First-principles data

We ran GGA-PBE on ScTaSe2Te2 (P3m1) and found that its computed bandgap energy is 0.00 eV.

When W3Mo5N8 (P-3m1) (ε_biax = -2% in the (0001) plane) is calculated with r²SCAN, the computed bandgap energy is 0.00 eV.

When LiGaAsCl (I212121) (+2% biaxial strain in the (010) plane) is calculated with HSE06@PBE, the computed bandgap energy is 1.91 eV.

We ran HSE06@PBE on TeMoO6 (P4/mbm) and found that its computed bandgap energy is 2.10 eV.

When Sr2TiSnO6 (Pmm2) (pressure: 2.5 GPa) is calculated with HSE06+D3(BJ)-ATM, the computed bandgap energy is 3.81 eV.

When Au2IBr (I41md) is calculated with PBE+D3(BJ), the computed bandgap energy is 1.70 eV.

When MnFeCo3Pt3 (Pmmm) is calculated with GGA-PBE, the computed bandgap energy is 0.00 eV.

We ran vdW-DF-C09 on W2Se3Te (P-6m2) (P3m1 chemical order, 9% hetero-pairs) and found that its computed bandgap energy is 0.64 eV.

When HZO (P-4m2) (ε_biax = -2% in the (001) plane) is calculated with HSE06@PBE, the computed bandgap energy is 6.33 eV.

We ran HSE06@PBE on Tl6TeO6 (R-3) (under uniaxial strain of +1.5% in the [1-100] direction) and found that its computed bandgap energy is 2.32 eV.

We ran HSE06@PBE on PbSiC2 (P3m1) and found that its computed bandgap energy is 1.04 eV.

When Sr2TiNbO6 (I4/m) (under uniaxial strain of +1% in the [100] direction) is calculated with GGA-PBEsol, the computed bandgap energy is 0.00 eV.